Computed values

transition-state theory on r2SCAN+rVV10 gives the reaction AsH3(g) → AsH2* + H* (dissociative adsorption; AsH2 goes to the Al atom and H to the Sb atom) at two bonded surface atoms (bare Al and bare Sb) on clean (110)-oriented AlSb surface (in-plane supercell area 1.61 nm²) (remark: this method missed its lab check on barriers; a higher saddle may lie on the way) a log10(rate/s⁻¹) per free site from the gas at 1 Torr, 400 °C of 1.1, a log10(rate/s⁻¹) per free site from the gas at 1 Torr, 550 °C of 1.5, a log10(rate/s⁻¹) per free site from the gas at 1 Torr, 700 °C of 1.7, a log10 k (s⁻¹) for barrier crossing from the adsorbed state, 400 °C of 5.8, a log10 k (s⁻¹) for barrier crossing from the adsorbed state, 550 °C of 7.0 and a log10 k (s⁻¹) for barrier crossing from the adsorbed state, 700 °C of 7.9. r2SCAN+rVV10 gives the short-circuited TiN(111)/Pca2_1-Hf0.5Zr0.5O2(001)/TiN(111) heterostructure with each electrode terminated by its Ti plane (8 cation planes (ordered alloy), rock-salt TiN under strain to fit the film, abrupt single-domain interfaces, polarization taken relative to cubic fluorite, Ta for the metal of the electrode's first plane at the top interface, polarized away from the top interface) (remark: not checked against measurements; the film became distorted at an interface) an out-of-plane zero-field polarization of the structure at the film center, relative to cubic fluorite of 48.8 μC/cm², a D-field in the middle of the film of 47.2 μC/cm², an ε_zz at the film center (relative to bulk at the same in-plane lattice) of 0.2 % and a bulk value of the average out-of-plane cation–anion polar shift of 0.29 Å. PBEsol gives diffusion of the Hf_{Ga}-V_{Ga} complex in ZB GaAs (path: the lowest for long-range travel, charge -2) (remark: a rival form or path lies close; the same calculation in r2SCAN missed its lab check) a ΔP_min, lowest principal value of the transition-state elastic dipole tensor less the orientational average of the ground-state one (P > 0 for expansion) of -3.0 eV, a middle eigenvalue of ΔP = P_saddle − ⟨P_ground state⟩, with ⟨ ⟩ the average over orientations (positive for lattice expansion) of 0.9 eV and a largest principal value of the saddle-point elastic dipole tensor relative to the orientationally averaged ground-state dipole tensor (positive for lattice expansion) of 4.6 eV. PBEsol predicts that the band of the O-H stretch of OH bonded to Si (5 modes per cell) at the reacting site before the step O-H* + SiMe3(NMe2) → O-SiMe3* + HNMe2 on fully OH-passivated Si(111) (one group on each first-layer atom) (1.2 nm² per periodic cell) (remark: not checked against measurements; an idealized termination) has an infrared band strength per cell for out-of-plane polarisation of 73 km/mol. ωB97M-V/C-PCM//B3LYP-D4 with no outer waters and a literature proton hydration energy predicts that the aqueous equilibrium [Al(C10H13N2O8)(H2O)] ⇌ [Al(C10H12N2O8)]⁻ + H2O + H⁺ (ligand, in any protonation state: ethylenediaminetetraacetate) (remark: the same calculation in ωB97M-V/SMD missed its lab check) has an acid dissociation exponent at 25 °C of -6.7. r2SCAN+rVV10//rev-vdW-DF2 gives the reaction Hf(N(CH3)2)(NH3)(Cp)* → Hf(N(CH3)2)(NH2)(Cp)* + H* on Hf/N-terminated HfN(100) (remark: the same calculation in rev-vdW-DF2 missed its lab check; the barrier may be too low, as DFT didn't follow the whole path) a reaction barrier measured from the adsorbed reactant of 0.51 eV. rev-vdW-DF2 predicts that the TS geometry for migration of atomic sulfur into the Ti5Si3(0001) surface terminated by both Si and Ti (θ_S = 2.1 atoms/nm², between the lowest surface minimum and the lowest subsurface minimum at depth ≤ 2.15 Å) has a frequency ν of the softer of the two S vibrations perpendicular to the diffusion path, host held fixed of 291 cm⁻¹ and a higher of the two S vibrational frequencies perpendicular to the path (host atoms fixed) of 518 cm⁻¹. r2SCAN+rVV10//rev-vdW-DF2 gives AlH2(EtCp) adsorbed on Al-terminated NiAl(100) (remark: the same calculation in rev-vdW-DF2 missed its lab check on binding energies; an adsorbate's ring lies on the surface, and has nearly left its metal) a ΔG_ads (harmonic approximation, 200 °C, 10 Pa) of -2.23 eV, a ΔG_ads (harmonic approximation, 300 °C, 10 Pa) of -1.89 eV and a ΔG_ads (harmonic approximation, 400 °C, 10 Pa) of -1.56 eV. HSE06 gives Al replacing Si next to F replacing O in HfSiO4 [I41/amd] (charge -1, spin 1/2, about Cs symmetry, nucleus: Si with 4 O at 1.60 to 1.63 Å, 3.6 Å from the atom with the most spin) (remark: this charge is never the stable one) an atomic spin population (Voronoi partitioning) of 0.009 electrons, a spin-up minus spin-down p occupation in the atom's PAW sphere of 0.003 electrons and an atomic d spin population ρ_d (PAW sphere) of 0.003 electrons. r2SCAN gives a Zn atom (bonded to 4 O at 1.90 to 1.99 Å) in In-Ga-Zn oxide (amorphous, 2:1:3 metal atomic ratio) (quenched sample no. 7, free of defects) (remark: such values missed their lab check; a learned potential made the glass) a zinc-67 quadrupolar coupling C_Q of 18.4 MHz and a quadrupolar asymmetry parameter η_Q of 0.89. PBEsol predicts that (Si, Ce) co-doped monoclinic HfO2 (P21/c) with 3.12% Si and 3.12% Ce on the cation sites (cell and ions relaxed to zero stress, single Hf30SiCeO64 SQS cell) (remark: not checked against measurements) has a smallest pseudocubic lattice constant of 5.101 Å, an intermediate axis length of the pseudocubic unit cell of 5.153 Å and a longest pseudocubic axis of 5.308 Å. ωB97M-V/SMD//B3LYP-D4 gives the H3PO4-assisted hydrolysis of the Si–Si bond in the silicon cluster model Si(SiH3)2F-SiH3 in aqueous solution (plus 3 explicit H2O, etchant conc. 1 M, proceeding associatively) (remark: this method missed its lab check) an electronic energy of the exit-channel complex relative to the separated-reactant asymptote of -110.8 kJ/mol. r2SCAN+rVV10//rev-vdW-DF2 predicts that Al(CH2CHCH2)(N(CH3)2) surface species on Al-terminated Ni2Al3(10-11) (remark: the same calculation in rev-vdW-DF2 missed its lab check) has a formation energy w.r.t. Al(s) + CH4(g) + NH3(g) + H2(g) of 2.75 eV. r2SCAN on r2SCAN+rVV10 geometries gives the 10-cation-layer rutile (P42/mnm) TiO2(001) slab in vacuum ((2×2) surface cell, 3 extra O in peroxide form per face per 84 Å²) (remark: not checked against measurements; these methods wrongly put other TiO2 phases below rutile) a 0 K formation energy E_f relative to bulk rutile (P42/mnm) and O2(g) of 434.3 meV per cation. RPBE//rev-vdW-DF2 gives the reaction Co(tmeda)Cl2* → Co(CH3N(CH2)CH2CH2N(CH3)CH3)Cl2* + H* on Co/Si-terminated CoSi(100) precovered with 6.4 Cl per nm² (1.56 nm² cell, tmeda: tetramethylethylenediamine) (remark: the barrier may be too low, as DFT didn't follow the whole path; the clean surface was searched harder than the layer; it binds differently on the clean surface) a coverage-induced shift of the transition-state energy from its clean-surface value, both relative to the gas phase of 2.72 eV. rev-vdW-DF2 predicts that one Sc atom filling a single Rh vacancy 4.3 Å beneath the Al/Rh-terminated (110) facet of RhAl has a height h of Sc above the top atoms of the bare surface of -4.23 Å, a Δr(Sc) relative to the lattice site of 0.10 Å, a shortest Sc–Al distance of 2.70 Å, a shortest Sc–Rh distance of 2.84 Å, an atoms-in-molecules (AIM) charge of scandium of 1.23 e and a largest host-lattice atomic displacement u_max of 0.22 Å. RPBE gives Ag at the Σ3 (111)[1-10] symmetric tilt grain boundary in fcc Rh (one solute atom per 0.75 nm²) (remark: the same calculation in r2SCAN missed its lab check) an E_seg at the most favorable segregation site, relative to a substitutional site in bulk Rh (negative if bound) of -0.08 eV. HSE06-D3//r2SCAN+rVV10 predicts that N2H4 on GaN(0001) where each top Ga atom carries either NH2 (three in four) or NH3 (one in four) (0.95 intact molecules per nm²) (remark: not checked against measurements; the slab has an unscreened polarization field) has an electronic adsorption energy ΔE_ads, exothermic negative of -0.37 eV. DD-PBE0 on HSE06 geometries gives La on Zr's site next to Ta on Zr's site in monoclinic ZrO2 [P21/c] (charge +1, spin 1/2, about C1 symmetry, nucleus: Ta with 7 O at 1.90 to 2.33 Å, part of the defect, 2.12 Å from the atom with the most spin) (remark: transition-metal guests' couplings missed their lab check; a lower, rearranged state exists; the isotropic part lacks core polarization) a dipolar hyperfine coupling constant of ¹⁸¹Ta (T in A∥ = a_iso + 2T) of 2.72 MHz. PBE0-D3(BJ)/SMD//B3LYP-D4 predicts that the aqueous cleavage of the Si-N bond of Si(OPO(OH)2)(OH)2-NHSiH3 (a cluster model of nitride in phosphoric acid) by HF with H3PO4 (explicit solvation by 3 extra waters, 1 molar etchant in preassociated form, associative channel, distinct from the lowest channel identified) (remark: this method missed its lab check; ωB97M-V's Si-N barriers are far below those from measured etch rates) has a largest free energy barrier at 25 °C measured from the reactants or any preceding minimum of 29.1 kJ/mol. LDA on r2SCAN+rVV10 geometries predicts that a substrate-free Hf0.5Zr0.5O2 film with a thickness of 6 cation layers, cut parallel to the (001) plane of the polar Pca21 crystal (P along c, Hf/Zr alternating planes, 1×2, +P face capped with 2 OH⁻ and −P face with 2 H⁺, 2×Dy_Hf and 1×V_O per 53 Å² cell, dopants in the topmost cation layer at the OH⁻-capped +P face) (remark: not checked against measurements; includes a lasting rearrangement of the host; sensitive to the arrangement of H) has an E_vac offset change vs. undoped film (P+ face minus P− face) of -0.21 eV. PBEsol ΔSCF on r2SCAN+rVV10 geometries predicts that a C atom (in C2H5; bonded to 2 H and C, and to Si of the surface) of reacted AlEt3 (split into C4H10AlF (with F from the slab, on F) and C2H5 (on Si)) on β-phase Si3N4(0001) with F and NH densities of 6.0 and 6.0 per nm² (adsorbate coverage of 0.67 per nm²) (remark: its lab check passed, but had no case like this; other products may be lower) has an E_B(C 1s) (adsorbate-free surface E_vac = 0, calibrated to one experimental line) of 289.42 eV. PBEsol on HSE06 geometries gives C on the Si site next to a C interstitial in 4H-SiC [P63mc] (4H polytype, charge +1, spin 1/2, on the quasi-cubic site of Si, about Cs symmetry, nucleus: Si with 4 C at 1.86 to 1.89 Å, 2.6 Å from the atom with the most spin, mean of 2 alike) an atomic spin population (Voronoi partitioning) of 0.029 electrons. ωB97M-V//ωB97X-D3(BJ) predicts that the gas-phase ligand exchange SiH(N(CH3)2)3 + AlCl3 → SiHCl(N(CH3)2)2 + Al(N(CH3)2)Cl2 (remark: not checked against measurements) has a reaction enthalpy ΔH_r (298 K) of 9.9 kJ/mol, a ΔG_r at 1 bar and 100 °C of 3.0 kJ/mol, a ΔG_r at 1 bar and 200 °C of 1.1 kJ/mol, a ΔG_r at 1 bar and 300 °C of -0.7 kJ/mol and a ΔG_r at 1 bar and 400 °C of -2.5 kJ/mol. r2SCAN gives Hf replacing Al next to Y replacing Al in wurtzite AlN (ground-state configuration in each charge state) (remark: not checked against measurements) a lowest principal value of the force dipole tensor at defect charge q = +1, Fermi level at the top of the valence band (positive when it dilates the crystal) of 25.3 eV, a second-largest principal value of the elastic dipole tensor P_ij at q = +1 with the Fermi level at the valence band edge (positive sign for expansion) of 27.4 eV and a largest elastic dipole eigenvalue at charge +1, Fermi energy at the valence-band maximum (positive if the lattice expands) of 27.7 eV. TASK predicts that interstitial H near the interface of monoclinic ZrO2(001) on amorphous SiO2 (0.4 Å into the amorphous SiO2 from interface 1, bonded to 1 O at charge +1, bonded to 2 Zr at charge -1) (remark: one site in one model; the H stays a proton, with its electrons on the stack's own atoms; its depth differs with its charge; the same calculation in HSE06 missed its lab check) has a U_eff (q = 0) of -1.98 eV. harmonic transition-state theory on r2SCAN+rVV10//rev-vdW-DF2 predicts that the reaction MoCp2Cl2* + Si* → MoCp2Cl* + SiCl* on Mo(110) precovered with 11.4 Si per nm² (slab cell with a surface area of 1.75 nm²) (remark: the same calculation in rev-vdW-DF2 missed its lab check on clean surfaces' barriers; the surface itself rearranges; may be too fast, as any rise to the separated fragments isn't counted) has a log₁₀(k_1/s⁻¹), forward step, per site with θ = 1 for each adsorbed reactant, T = 200 °C of 3.0, a log₁₀(k_1/s⁻¹), forward step, per site with θ = 1 for each adsorbed reactant, T = 300 °C of 4.9 and a log₁₀(k_1/s⁻¹), forward step, per site with θ = 1 for each adsorbed reactant, T = 400 °C of 6.2. LAK on r2SCAN geometries predicts that an O atom (bonded to 2 In and 2 Zn; 3.64 Å from the defect) at interstitial H (charge -1; as a hydroxyl; nearest metals Zn at 2.3 Å, Zn at 2.4 Å, In at 2.8 Å, Zn at 3.0 Å and In at 3.0 Å) in amorphous In-Zn-O with In:Zn = 1:2 (remark: such values missed their lab check; a learned potential made the glass; it may ionize in a larger cell; metals trap two of the electrons, and in HSE06 such forms are almost never as stable as charge +1; the sign means little, as η is near 1) has a nuclear quadrupole coupling constant C_Q of ¹⁷O of -1.86 MHz. r2SCAN predicts that interstitial O near the interface of HfO2/SiO2 on Si0.75Ge0.25(001) strained to Si (0.0 Å into the Si0.75Ge0.25 from interface 1, the upper (001) face of Si0.75Ge0.25 against SiO2, bonded to 2 Si at charge 0, bonded to 2 Si at charge -2, Fermi level at the VBM of Si0.75Ge0.25, against O2 molecules) (remark: one site in one model; the defect moves or rebonds away from this site; not converged with the cell's size; not checked against measurements) has an E_f (q = 0) of -4.03 eV. LDA gives perovskite BaTiO3 with 1 Zn for Ti and 2 La for Ba in 8 formula units (lowest arrangement found, stress-free, space group Cm, pseudocubic axes a ≤ b ≤ c, single domain at 0 K and fixed strain) (remark: the same calculation in r2SCAN+rVV10 missed its lab check; a very soft mode makes the permittivity uncertain along one axis; the cell is polar, so this may be a frozen ferroelectric's response) a directionally averaged static relative permittivity ε_r of 229, a static κ along the a axis of 560, a static dielectric constant along b of 65.6 and a static ε_r along c of 65.6. HSE06 predicts that missing N atom near the interface of a Si3N4 film on Si(111) (5.4 Å deep in the a-Si3N4 layer measured from interface 1, bonded to 3 Si) (remark: one site in one model; one charge is only metastable; the defect moves or rebonds away from this site; this method missed its lab check) has a 0/-1 CTL with respect to the VBM of Si of -0.16 eV, an E_CBM(Si) − ε(0/-1) of 1.29 eV, a (0/-1) charge transition level above the a-Si3N4 VBM of 1.30 eV and an E_CBM(a-Si3N4) − ε(0/-1) of 3.14 eV. PBEsol predicts that the band of the antisymmetric Hf-O stretch of OH bonded to two Hf (one mode per cell) at the reacting site after the step O-H* + HfI4 → O-HfI3* + HI on hydroxylated monoclinic HfO2(-111), with 2.3 terminal OH and 2.3 bridging OH per nm² (1.3 nm² cell) (remark: not checked against measurements; the product may have lower forms; less sure, as it couples to atoms that were held) has an infrared band strength per cell for out-of-plane polarisation of 0.3 km/mol.